First-principles data

1. Ca-Pd-Al compound Ca2Pd2Al [Immm]: DFT (r2SCAN) r2SCAN electron-phonon resistivity at room temperature in the lowest-resistivity direction 6.49 uOhm cm, r2SCAN electrical resistivity anisotropy ratio (max/min) 5.99, phonon contribution to the resistivity at 77 K (Ziman formula, r2SCAN meta-GGA) 2.16 uOhm cm, temperature coefficient of the phonon-limited resistivity at room temperature in r2SCAN 0.36 % per K, electron transport lifetime τ_tr at room temperature (Drude model, r2SCAN) 18.9 fs, plasma energy ħω_p (r2SCAN) 4.46 eV
2. Yb-In-Ga compound YbInGa [P63mc]: DFT (r2SCAN) r2SCAN electron-phonon resistivity at room temperature in the lowest-resistivity direction 16.05 uOhm cm, r2SCAN electrical resistivity anisotropy ratio (max/min) 2.51, phonon contribution to the resistivity at 77 K (Ziman formula, r2SCAN meta-GGA) 3.83 uOhm cm, temperature coefficient of the phonon-limited resistivity at room temperature in r2SCAN 0.349 % per K, electron transport lifetime τ_tr at room temperature (Drude model, r2SCAN) 51.0 fs, plasma energy ħω_p (r2SCAN) 2.19 eV
3. vanadium beryllium nitride (V3BeN) [Cmcm]: DFT (r2SCAN) r2SCAN electron-phonon resistivity at room temperature in the lowest-resistivity direction 39.40 uOhm cm, r2SCAN electrical resistivity anisotropy ratio (max/min) 1.49, ρ_ph(77 K) from Ziman's resistivity formula 4.19 uOhm cm, temperature coefficient of the phonon-limited resistivity at room temperature in r2SCAN 0.422 % per K, electron transport lifetime τ_tr at room temperature (Drude model, r2SCAN) 11.5 fs, plasma energy ħω_p (r2SCAN) 2.94 eV
4. yttrium aluminum silicide (YAlSi) [P-6m2]: DFT (r2SCAN) r2SCAN electron-phonon resistivity at room temperature in the lowest-resistivity direction 25.99 uOhm cm, r2SCAN electrical resistivity anisotropy ratio (max/min) 1.14, phonon contribution to the resistivity at 77 K (Ziman formula, r2SCAN meta-GGA) 3.51 uOhm cm, temperature coefficient of the phonon-limited resistivity at room temperature in r2SCAN 0.39 % per K, electron transport lifetime τ_tr at room temperature (Drude model, r2SCAN) 40.8 fs, plasma energy ħω_p (r2SCAN) 2.10 eV
5. strontium palladium hydride (SrPd3H2) [R-3m]: DFT (r2SCAN) r2SCAN electron-phonon resistivity at room temperature in the lowest-resistivity direction 10.94 uOhm cm, r2SCAN electrical resistivity anisotropy ratio (max/min) 2.49, phonon contribution to the resistivity at 77 K (Ziman formula, r2SCAN meta-GGA) 3.68 uOhm cm, phonon-limited temperature coefficient of resistivity α (300 K) 0.384 % per K, electron transport lifetime τ_tr at room temperature (Drude model, r2SCAN) 24.1 fs, plasma energy ħω_p (r2SCAN) 3.34 eV
6. lithium nickel aluminum silicide (LiNiAlSi) [F-43m]: DFT (r2SCAN) r2SCAN electron-phonon resistivity at room temperature in the lowest-resistivity direction 14.62 uOhm cm, r2SCAN electrical resistivity anisotropy ratio (max/min) 1, phonon contribution to the resistivity at 77 K (Ziman formula, r2SCAN meta-GGA) 1.89 uOhm cm, temperature coefficient of the phonon-limited resistivity at room temperature in r2SCAN 0.385 % per K, electron transport lifetime τ_tr at room temperature (Drude model, r2SCAN) 19.8 fs, plasma energy ħω_p (r2SCAN) 4.11 eV
7. Y-Hg compound YHg [Pm-3m]: DFT (r2SCAN) r2SCAN electron-phonon resistivity at room temperature in the lowest-resistivity direction 31.93 uOhm cm
8. Lu2IrH2 [I4/mmm]: DFT (r2SCAN) r2SCAN electron-phonon resistivity at room temperature in the lowest-resistivity direction 10.43 uOhm cm, r2SCAN electrical resistivity anisotropy ratio (max/min) 1.11, phonon contribution to the resistivity at 77 K (Ziman formula, r2SCAN meta-GGA) 1.90 uOhm cm, temperature coefficient of the phonon-limited resistivity at room temperature in r2SCAN 0.394 % per K, electron transport lifetime τ_tr at room temperature (Drude model, r2SCAN) 26.3 fs, plasma energy ħω_p (r2SCAN) 4.15 eV
9. lithium niobium boride (LiNbB4) [P6/mmm]: DFT (r2SCAN) r2SCAN electron-phonon resistivity at room temperature in the lowest-resistivity direction 7.52 uOhm cm, r2SCAN electrical resistivity anisotropy ratio (max/min) 3.11, phonon contribution to the resistivity at 77 K (Ziman formula, r2SCAN meta-GGA) 0.37 uOhm cm, phonon-limited temperature coefficient of resistivity α (300 K) 0.56 % per K, electron transport lifetime τ_tr at room temperature (Drude model, r2SCAN) 39.6 fs, plasma energy ħω_p (r2SCAN) 3.57 eV
10. barium palladium arsenide (BaPdAs) [P-6m2]: DFT (r2SCAN) r2SCAN electron-phonon resistivity at room temperature in the lowest-resistivity direction 21.71 uOhm cm
11. rock salt LaSe: DFT (r2SCAN) r2SCAN electron-phonon resistivity at room temperature in the lowest-resistivity direction 22.08 uOhm cm
12. ThGa2 [P6/mmm]: DFT (r2SCAN) r2SCAN electron-phonon resistivity at room temperature in the lowest-resistivity direction 18.83 uOhm cm, r2SCAN electrical resistivity anisotropy ratio (max/min) 1.6, phonon contribution to the resistivity at 77 K (Ziman formula, r2SCAN meta-GGA) 4.21 uOhm cm, temperature coefficient of the phonon-limited resistivity at room temperature in r2SCAN 0.35 % per K, electron transport lifetime τ_tr at room temperature (Drude model, r2SCAN) 27.6 fs, plasma energy ħω_p (r2SCAN) 2.87 eV
13. potassium boride (KB6) [Pm-3m]: DFT (r2SCAN) r2SCAN electron-phonon resistivity at room temperature in the lowest-resistivity direction 7.68 uOhm cm, r2SCAN electrical resistivity anisotropy ratio (max/min) 1, phonon contribution to the resistivity at 77 K (Ziman formula, r2SCAN meta-GGA) 0.10 uOhm cm, temperature coefficient of the phonon-limited resistivity at room temperature in r2SCAN 0.72 % per K, electron transport lifetime τ_tr at room temperature (Drude model, r2SCAN) 30.6 fs, plasma energy ħω_p (r2SCAN) 4.56 eV
14. scandium lead carbide (Sc3PbC) [Pm-3m]: DFT (r2SCAN) r2SCAN electron-phonon resistivity at room temperature in the lowest-resistivity direction 25.82 uOhm cm, r2SCAN electrical resistivity anisotropy ratio (max/min) 1, phonon contribution to the resistivity at 77 K (Ziman formula, r2SCAN meta-GGA) 2.37 uOhm cm, temperature coefficient of the phonon-limited resistivity at room temperature in r2SCAN 0.41 % per K, electron transport lifetime τ_tr at room temperature (Drude model, r2SCAN) 22.0 fs, plasma energy ħω_p (r2SCAN) 2.94 eV
15. scandium beryllium carbide (ScBe2C2) [P-3m1]: DFT (r2SCAN) r2SCAN electron-phonon resistivity at room temperature in the lowest-resistivity direction 10.79 uOhm cm, r2SCAN electrical resistivity anisotropy ratio (max/min) 1.18, phonon contribution to the resistivity at 77 K (Ziman formula, r2SCAN meta-GGA) 0.25 uOhm cm, phonon-limited temperature coefficient of resistivity α (300 K) 0.59 % per K, electron transport lifetime τ_tr at room temperature (Drude model, r2SCAN) 13.5 fs, plasma energy ħω_p (r2SCAN) 5.64 eV
16. yttrium thorium rhodium hydride (Y2ThRh9H3) [P-3m1]: DFT (r2SCAN) r2SCAN electron-phonon resistivity at room temperature in the lowest-resistivity direction 22.29 uOhm cm, r2SCAN electrical resistivity anisotropy ratio (max/min) 1.26, phonon contribution to the resistivity at 77 K (Ziman formula, r2SCAN meta-GGA) 3.40 uOhm cm, temperature coefficient of the phonon-limited resistivity at room temperature in r2SCAN 0.382 % per K, electron transport lifetime τ_tr at room temperature (Drude model, r2SCAN) 7.8 fs, plasma energy ħω_p (r2SCAN) 5.12 eV
17. Y2PPo [R-3m]: DFT (r2SCAN) r2SCAN electron-phonon resistivity at room temperature in the lowest-resistivity direction 25.06 uOhm cm
18. NaCaPd2H4 [P4/mmm]: DFT (r2SCAN) r2SCAN electron-phonon resistivity at room temperature in the lowest-resistivity direction 4.40 uOhm cm, r2SCAN electrical resistivity anisotropy ratio (max/min) 4.23, phonon contribution to the resistivity at 77 K (Ziman formula, r2SCAN meta-GGA) 0.53 uOhm cm, phonon-limited temperature coefficient of resistivity α (300 K) 0.64 % per K, electron transport lifetime τ_tr at room temperature (Drude model, r2SCAN) 26.7 fs, plasma energy ħω_p (r2SCAN) 5.57 eV
19. Nb-Mo compound NbMo2 [I4/mmm]: DFT (r2SCAN) r2SCAN electron-phonon resistivity at room temperature in the lowest-resistivity direction 4.26 uOhm cm, r2SCAN electrical resistivity anisotropy ratio (max/min) 1.21, phonon contribution to the resistivity at 77 K (Ziman formula, r2SCAN meta-GGA) 0.48 uOhm cm, temperature coefficient of the phonon-limited resistivity at room temperature in r2SCAN 0.383 % per K, electron transport lifetime τ_tr at room temperature (Drude model, r2SCAN) 20.4 fs, plasma energy ħω_p (r2SCAN) 7.27 eV
20. CaSiH [Cmcm]: DFT (r2SCAN) r2SCAN electron-phonon resistivity at room temperature in the lowest-resistivity direction 16.40 uOhm cm, r2SCAN electrical resistivity anisotropy ratio (max/min) 3.62, ρ_ph(77 K) from Ziman's resistivity formula 4.66 uOhm cm, temperature coefficient of the phonon-limited resistivity at room temperature in r2SCAN 0.387 % per K, electron transport lifetime τ_tr at room temperature (Drude model, r2SCAN) 8.9 fs, plasma energy ħω_p (r2SCAN) 4.21 eV
21. Hf-Tc-Os compound Hf2TcOs [Fm-3m]: DFT (r2SCAN) r2SCAN electron-phonon resistivity at room temperature in the lowest-resistivity direction 8.56 uOhm cm, r2SCAN electrical resistivity anisotropy ratio (max/min) 1, phonon contribution to the resistivity at 77 K (Ziman formula, r2SCAN meta-GGA) 1.21 uOhm cm, temperature coefficient of the phonon-limited resistivity at room temperature in r2SCAN 0.36 % per K, Drude scattering time τ at room temperature 15.2 fs, plasma energy ħω_p (r2SCAN) 6.13 eV
22. barium rhodium hydride (Ba2RhH6) [Fm-3m]: DFT (r2SCAN) r2SCAN electron-phonon resistivity at room temperature in the lowest-resistivity direction 19.57 uOhm cm, r2SCAN electrical resistivity anisotropy ratio (max/min) 1, phonon contribution to the resistivity at 77 K (Ziman formula, r2SCAN meta-GGA) 3.46 uOhm cm, temperature coefficient of the phonon-limited resistivity at room temperature in r2SCAN 0.44 % per K, electron transport lifetime τ_tr at room temperature (Drude model, r2SCAN) 37.5 fs, plasma energy ħω_p (r2SCAN) 2.58 eV
23. Li-Pt-Be compound LiPt2Be [Fm-3m]: DFT (r2SCAN) r2SCAN electron-phonon resistivity at room temperature in the lowest-resistivity direction 2.69 uOhm cm, r2SCAN electrical resistivity anisotropy ratio (max/min) 1, phonon contribution to the resistivity at 77 K (Ziman formula, r2SCAN meta-GGA) 0.39 uOhm cm, temperature coefficient of the phonon-limited resistivity at room temperature in r2SCAN 0.397 % per K, electron transport lifetime τ_tr at room temperature (Drude model, r2SCAN) 30.0 fs, plasma energy ħω_p (r2SCAN) 7.79 eV
24. Ca-Ga compound CaGa2 [P63/mmc]: DFT (r2SCAN) r2SCAN electron-phonon resistivity at room temperature in the lowest-resistivity direction 25.82 uOhm cm, r2SCAN electrical resistivity anisotropy ratio (max/min) 2.12, phonon contribution to the resistivity at 77 K (Ziman formula, r2SCAN meta-GGA) 4.86 uOhm cm, temperature coefficient of the phonon-limited resistivity at room temperature in r2SCAN 0.362 % per K, electron transport lifetime τ_tr at room temperature (Drude model, r2SCAN) 42.6 fs, plasma energy ħω_p (r2SCAN) 1.91 eV